First-principles data

PBEsol + transition-state theory with r²SCAN vibrations run on NiSi in Pnma, stoichiometric compound (remark: the same calculation in r2SCAN missed its lab check on diffusion in compounds; a lower path may exist) finished: -d ln D/d(1/k_BT) at 300 °C, D being the net-transport (not tracer) diffusivity of Ni along a = 3.36 eV, log₁₀ of the a-axis Ni diffusivity for net mass transport (not the tracer diffusivity) in cm²/s at 100 °C = -45.8, log₁₀ of the a-axis Ni diffusivity for net mass transport (not the tracer diffusivity) in cm²/s at 300 °C = -29.9, log₁₀ of the a-axis Ni diffusivity for net mass transport (not the tracer diffusivity) in cm²/s at 400 °C = -25.5
r2SCAN run on O vacancy near the interface of HfO2 on SiO2 on Si(001), 4.5 Å into the amorphous HfO2 from interface 2, the first interface of SiO2 with HfO2, at a site bonded to 3 Hf, Fermi level at the VBM of Si, against O2 molecules (remark: one site in one model; not checked against measurements) finished: defect formation energy in charge state 0 = 6.37 eV
CCSD(T)//ωB97X-D3(BJ) run on the gas-phase dissociative electron attachment e⁻ + EtCOMe → CH3CO + C2H5⁻, parent molecule: 2-butanone (remark: not checked against measurements) finished: thermodynamic threshold (T = 0 K) = 3.76 eV
r2SCAN run on amorphous In-Ga-Zn oxide (In:Ga:Zn = 3:1:2), 12 Ga atoms, defect-free, quenched sample 6 (remark: such values missed their lab check; a learned potential made the glass) finished: absolute gallium-71 quadrupolar coupling C_Q averaged over all gallium atoms = 14.0 MHz, magnitude of the ⁷¹Ga quadrupole coupling constant C_Q averaged over the 8 atoms with 4 O nearest neighbors = 17.0 MHz, magnitude of the ⁷¹Ga quadrupole coupling constant C_Q averaged over the 4 atoms with 5 O nearest neighbors = 7.90 MHz
r²SCAN+rVV10//rev-vdW-DF2 run on reaction H2* → 2 H* on Ru(0001) precovered with 2.5 chd per nm², 1.59 nm² cell, chd: 1,3-cyclohexadiene (remark: the same calculation in rev-vdW-DF2 missed its lab check on clean surfaces' barriers) finished: E_a of the reverse step, with the products adsorbed apart as the reference = 0.77 eV, transition-state energy relative to the gas-phase reactant = -0.42 eV
r2SCAN run on a-InGaZnO4, Zn atom (bonded to 5 O; to 4 O without the defect; 2.70 Å from the defect) at interstitial H (charge -1; as a hydroxyl; nearest metals Zn at 2.4 Å, Ga at 2.4 Å, Zn at 2.7 Å, In at 3.1 Å and In at 3.3 Å) (remark: not checked against measurements; a learned potential made the glass; metals trap two of the electrons, and in HSE06 such forms are almost never as stable as charge +1; includes a lasting rearrangement of the glass; without the cell's charged background, about 0.2 eV higher per unit of positive charge; with the core hole its sign may differ) finished: initial-state contribution to the Zn 1s binding energy shift from the average over Zn atoms in the defect-free film = -0.25 eV, initial-state ΔBE(Zn 1s) vs. the same atom without the defect = -0.29 eV
harmonic transition-state theory on optB88-vdW//rev-vdW-DF2 run on reaction Sc(cyclo[CCHCHCHCH])* → Sc* + cyclo[CCHCHCHCH]* on Al/Sc-terminated Al3Sc(111) precovered with 13.8 Al per nm², surface cell area 1.16 nm² (remark: the same calculation in rev-vdW-DF2 missed its lab check on clean surfaces' barriers; DFT didn't follow the whole path) finished: log10(k_rev/s⁻¹) at 300 °C, per site at unit coverages = 8.8
r²SCAN+rVV10 run on β-Si3N4(0001) covered with NH2 (6.0 nm⁻²) and NH (6.0 nm⁻²), band of the Si-N stretch of NH2 bonded to Hf and Si (mixed with the motion of the slab's own bonds; one mode per cell) at the reacting site after the step N-H* + Hf(NMe2)4 → N-Hf(NMe2)3* + HNMe2, cell area 1.5 nm² (remark: such values missed their lab check in r2SCAN+rVV10; the product may have lower forms) finished: harmonic wavenumber = 792 cm⁻¹, harmonic freq. (deuterated, H → D) = 769 cm⁻¹
rev-vdW-DF2//r²SCAN+rVV10 run on clean Si(001)-(2×1), reaction SiH3CH3(g) → SiH2CH3* + H* (dissociative adsorption) at the two atoms of one dimer (bare Si and bare Si), 2.36 nm² surface cell (remark: not checked against measurements) finished: adsorption energy before reaction, E(adsorbed) − E(separated) = -0.56 eV, reaction energy relative to the separated reactants = -2.12 eV
rev-vdW-DF2 run on MoBr2 adsorbed on the Si-terminated (10-11) surface of hexagonal MoSi2 (remark: this method missed its lab check; some starts fell apart, so it may be short-lived) finished: reaction energy of formation from solid molybdenum, gaseous HBr and gaseous H2 = -2.21 eV
HSE06 run on silver atom replacing selenium in a free-standing 2H-WSe2 monolayer (remark: a lower bound, as the guest's own compounds aren't counted; not checked against measurements) finished: energy of formation when neutral, tungsten-rich, taking silver from its fcc crystal = 2.48 eV, energy of formation when neutral, selenium-rich, taking silver from its fcc crystal = 3.45 eV
PBEsol run on WSi2 in I4/mmm, randomly placed Si atoms on W sites, 3.2 per 100 lattice sites, or 10% of the W sites finished: RMS atomic displacement from lattice sites = 0.09 Å, largest principal strain against the perfect crystal at equal volume (in any cell, uncertain by up to 2 points) = 0.6 %
r²SCAN with a full core hole run on amorphous oxide with a metal composition of In:Ga:Zn = 4:1:1, O atom (neighbours Ga at 1.90 Å (which has 6 O), Zn at 1.96 Å (5 O), In at 2.02 Å (5 O); 3.18 Å from the defect) at an O vacancy (charge +2; the missing O was bonded to 3 In and 1 Zn; nearest metals In at 2.4 Å, In at 2.6 Å, Zn at 2.6 Å, In at 2.7 Å and In at 3.3 Å) (remark: such values missed their lab check; a learned potential made the glass) finished: O K-edge onset energy relative to that of the same atom in the defect-free cell = -0.70 eV, centre-of-gravity shift of the O K-edge absorption spectrum with respect to the same atom in the defect-free cell = 0.75 eV
HSE06 on r²SCAN geometries run on amorphous ternary oxide containing indium and gallium in a mole ratio of 1 to 2, O atom (bonded to 1 In and 2 Ga at 1.81 to 2.12 Å), defect-free, melt-quenched sample 1 (remark: such values missed their lab check; a learned potential made the glass) finished: electric quadrupole coupling constant C_Q of the O-17 nucleus = 5.75 MHz
r²SCAN+rVV10 run on fully strained (unrelaxed in-plane) epitaxial Au layer on Al(110) finished: in-plane biaxial strain relative to the film's own bulk fcc (110) (positive = tensile) = -2.7 %
rev-vdW-DF2 run on thiophene adsorbed on bare Mo(110), coverage 0.89 per nm², reacted: its S on 2 Mo, 1 of its C on 3 Mo, 3 of its C on 1 Mo, 1 of its H on 1 Mo, rearranged, and in the adsorbate 1 S-C bond opened (remark: the same calculation in r2SCAN+rVV10 missed its lab check; other products may be lower) finished: energy change on reactive adsorption of the gas-phase molecule (negative if exothermic) = -4.09 eV